DFT results

compound & symmetry & system & method & result \\
\hline
CdMg3SeTe2S & Pmm2 & - & DFT-PBEsol & bulk modulus 44 GPa \\
Zr2SnSiO8 & I-4m2 & - & rigid-ion Morse (force field) & volume 12.2 Å³/atom \\
Hf2Ta3NbC6 & P2/m & Mo at the Ta position (MoTa) (site 1 of 2), 1 out of 6 & DFT (r2SCAN) & lattice constant a 5.527 Å; lattice constant b 3.193 Å; lattice constant c 7.803 Å; mean distance from the doped site to its 6 nearest neighbours 2.266 Å; change in volume per atom -0.524 % \\
Ag2CuSn & P21/m & (100) surface, 9.8 Å film & DFT-PBEsol & density of states within about 0.2 eV of the Fermi level 0.273 states/eV per atom \\